Computed values

1. Ni2RhSe2 (space group P-1): r²SCAN reflectance at a wavelength of 450 nm 57 %, reflectance at a wavelength of 550 nm 61 %, reflectance at a wavelength of 633 nm 62 %, reflectance at a wavelength of 650 nm 62 %